DFT results

When the short-circuited Pt/BaTiO$_{3}$/Pt heterostructure (tetragonal P4mm film, all layers (001)-oriented) (9 cation planes thick, ending in TiO2, fcc Pt strained to fit the film, abrupt single-domain model, polarity named as it started, planes counted from the interface that the polarization points away from) is calculated with r²SCAN+rVV10 (remark: not checked against measurements; the film lost most of its polarization as it relaxed), the density of states at the Fermi level in cation plane 1 is 0.16 per eV per cation, the density of states at the Fermi level in cation plane 2 is 0.010 per eV per cation, the density of states at the Fermi level in cation plane 3 is 0.052 per eV per cation, the density of states at the Fermi level in cation plane 4 is 0.00069 per eV per cation, the density of states at the Fermi level in cation plane 5 is 0.040 per eV per cation and the density of states at the Fermi level in cation plane 6 is 0.00074 per eV per cation.